First-principles data

Sr5Al5Sn (P-6m2)
functional: optB88-vdW
remark: doubtful
density of states within about 0.4 eV of the Fermi energy: 0.403 states/eV per atom